{"formula": "RbBiF6 (rubidium hexafluorobismuthate)", "sg": "P4_2/mcm, no. 132", "xc": "PBE0", "formation energy per atom [eV/atom]": -2.27}
{"formula": "GaFe2Li3O6", "sg": "P-3m1, no. 164", "xc": "r²SCAN+U", "formation energy per atom [eV/atom]": -2.03}
{"formula": "Mn3Te4", "sg": "Fd-3m, no. 227", "xc": "r2SCAN meta-GGA", "formation energy per atom [eV/atom]": -0.47}
{"formula": "Ni2TbSb2", "sg": "I4/mmm, no. 139", "xc": "r2SCAN meta-GGA", "formation energy per atom [eV/atom]": -0.56}